compound  space group  functional  C44 [GPa]  C55 [GPa]  C66 [GPa]
MgPd2PtO6  Cmmm  r2SCAN  30.0  69.2  112